Computed values

* cubic Y2O3 (space group Ia-3), Si on Y's site next to a vacancy of O, charge +2, spin 1/2, on the Y site with 6 O at a mean 2.28 Å, about C1 symmetry, nucleus: O with 1 Si at 1.68 Å and 3 Y at 2.51 to 2.80 Å, 4.21 Å from the atom with the most spin: r2SCAN on HSE06 geometries quadrupolar coupling constant χ of oxygen-17 -3.95 MHz, integrated spin magnetization in the atom's Voronoi volume 0.029 electrons
* theta-Al2O3 (space group C2/m), N on O's site next to a vacancy of Al, charge -2, spin 1, on the Al site with 4 O at a mean 1.77 Å and the O site with 3 Al at a mean 1.83 Å, about Cs symmetry, nucleus: O with 3 Al at 1.76 to 1.85 Å, 2.7 Å from the atom with the most spin, mean of 2 alike: r2SCAN on HSE06 geometries quadrupolar coupling constant χ of oxygen-17 3.90 MHz, integrated spin magnetization in the atom's Voronoi volume 0.024 electrons
* wurtzite ZnO (space group P63mc), Ag on Zn's site next to Li on Zn's site, charge -1, spin 1/2, about Cs symmetry, nucleus: O with 3 Zn at 1.93 to 1.97 Å and 1 Ag at 2.09 Å, 2.09 Å from the atom with the most spin: r2SCAN on HSE06 geometries quadrupolar coupling constant χ of oxygen-17 -1.13 MHz, integrated spin magnetization in the atom's Voronoi volume 0.111 electrons
* ferroelectric orthorhombic HfO₂, H–N defect pair (Hᵢ–N_O), charge -1, spin 1/2, on the O site with 3 Hf at a mean 2.10 Å, about C1 symmetry, nucleus: O with 1 H at 2.00 Å and 4 Hf at 2.12 to 2.24 Å, 2.21 Å from the atom with the most spin: HSE (remark: this charge is never the stable one; the electron may be partly the host's own; the sign means little, as η is near 1) quadrupolar coupling constant χ of oxygen-17 1.09 MHz, electric field gradient asymmetry parameter 0.94
* baddeleyite (ZrO₂), vacancy–Ge defect pair (v_O–Ge_Zr), charge -1, spin 1/2, on the O site with 3 Zr at a mean 2.09 Å, about C1 symmetry, nucleus: O with 3 Zr at 2.07 to 2.16 Å, 2.93 Å from the atom with the most spin: r2SCAN on HSE06 geometries quadrupolar coupling constant χ of oxygen-17 0.75 MHz, integrated spin magnetization in the atom's Voronoi volume 0.025 electrons
* zircon-type ZrSiO₄, Si vacancy defect, charge 0, spin 1, about C1 symmetry, nucleus: O with 1 O at 1.20 Å and 2 Zr at 2.46 to 2.68 Å, 1.2 Å from the atom with the most spin: r2SCAN on HSE06 geometries (remark: a lower, rearranged state exists; the state is in doubt) quadrupolar coupling constant χ of oxygen-17 -10.4 MHz, integrated spin magnetization in the atom's Voronoi volume 0.795 electrons
* beta-Ga2O3 (space group C2/m), N on O's site next to interstitial Ga, charge +1, spin 1/2, on the O site with 3 Ga at a mean 1.87 Å, about Cs symmetry, nucleus: O with 3 Ga at 1.83 to 1.85 Å, 1.85 Å from the atom with the most spin: r2SCAN on HSE06 geometries (remark: this charge is never the stable one) quadrupolar coupling constant χ of oxygen-17 5.65 MHz, integrated spin magnetization in the atom's Voronoi volume 0.062 electrons
* hafnon (HfSiO₄), Ti–Al defect pair (Ti_Hf–Al_Si), charge 0, spin 1/2, about Cs symmetry, nucleus: O with 1 Si at 1.63 Å and 2 Hf at 2.11 to 2.29 Å, 2.85 Å from the atom with the most spin, mean of 2 alike: HSE (remark: the sign means little, as η is near 1) quadrupolar coupling constant χ of oxygen-17 2.92 MHz, electric field gradient asymmetry parameter 0.92
* ordered Hf₀.₅Zr₀.₅O₂ (space group #7), vacancy–Y defect pair (v_O–Y_Hf), polar orthorhombic phase, Hf and Zr in alternate (001) planes, charge 0, spin 1/2, on the O site with 2 Hf and 1 Zr at a mean 2.11 Å, about C1 symmetry, nucleus: O with 2 Hf at 2.08 to 2.34 Å and 2 Zr at 2.17 to 2.22 Å, 2.22 Å from the atom with the most spin: PBEsol on HSE06 geometries (remark: the sign means little, as η is near 1) quadrupolar coupling constant χ of oxygen-17 0.94 MHz